Computed values

Task: estimate the MACE-MPA-0 (machine-learned potential) result for Co4PtPd2Ni3 [P4mm, No. 99].
Answer: formation energy 0.04 eV/atom

Q: What does r2SCAN-L give for NbRu4Al3 [Cmmm, No. 65]?
A: The calculated band gap is 0.00 eV.

Task: estimate the DFT (PBEsol) result for Mn3Fe7Ni2Pd2 [P4mm, No. 99] (remark: doubtful: the cells may be in different spin or electronic states, so their differences needn't come from the stated change).
Answer: magnetic moment 0.87 μB/atom

Q: What does PET-OMat-S (machine-learned potential) give for FePtP6 [C2/m, No. 12]?
A: The shear modulus (Hill average) is 108.1 GPa, the Young's modulus (Hill average) is 259.5 GPa, the Poisson's ratio (Hill average) is 0.200, the longitudinal speed of sound in a polycrystal is 7.037 km/s, the transverse speed of sound in a polycrystal is 4.308 km/s and the elastic Debye temperature is 567.2 K.

Task: estimate the DFT (PBEsol) result for PtCo4Ni3 [Pmm2].
Answer: lattice constant a 2.525 Å, lattice constant b 3.506 Å, lattice constant c 10.03 Å, density 11.36 g/cm³, mean distance to the nearest neighbour 2.418 Å and shortest distance from Pt to its first shell of neighbours 2.525 Å

Q: What does HSE06 hybrid DFT give for Pb2Si7C [R3m, No. 160] (remark: doubtful: it includes the strain energy of another functional's geometry)?
A: The formation energy is 0.41 eV/atom.

Task: estimate the r2SCAN meta-GGA result for InMnVF6 [P312, No. 149] (-1.2% axial strain in the [11-20] direction).
Answer: lattice constant a 5.525 Å, lattice constant c 5.731 Å, density 3.709 g/cm³, mean distance to the nearest neighbour 2.051 Å, shortest distance from V to its first shell of neighbours 1.932 Å and longest distance from V to its first shell of neighbours 1.980 Å

Task: estimate the PBEsol+U+SOC result for ErOH [F-43m].
Answer: magnetic moment 0.95 μB/atom

Q: What does r2SCAN meta-GGA give for Ti3Co4Cu [R-3m, No. 166]?
A: The formation energy is -0.24 eV/atom.

Q: What does HSEsol give for CaAl2ZrO6 [P4/mmm, No. 123] (in the unit cell of SrAl2ZrO6)?
A: The calculated smallest direct gap is 3.795 eV.

Task: estimate the DFT (PBEsol) result for PtTi4Al5 [P4/m, No. 83].
Answer: density 5.580 g/cm³, mean distance to the nearest neighbour 2.669 Å, lattice constant a 7.189 Å, lattice constant c 3.002 Å and mean distance from the Ti site to its 8 nearest neighbours 2.769 Å

Task: estimate the PET-OMat-S (machine-learned potential) result for Zr5Al2C2N [R-3m, No. 166].
Answer: elastic constant C44 94.30 GPa, Poisson's ratio (Hill average) 0.221, longitudinal speed of sound in a polycrystal 6.776 km/s, transverse speed of sound in a polycrystal 4.057 km/s and elastic Debye temperature 527.6 K